With rev-vdW-DF2, we obtain for hexagonal Mn$_2$SeTe (P-6m2, no. 187) a maximum spin magnetic moment on a single atom of 3.939 μB.